According to DFT-LDA, InAlTe3 (space group Cmc21, No. 36) has a lowest optical phonon at the zone centre (negative if imaginary) of 25.17 cm⁻¹.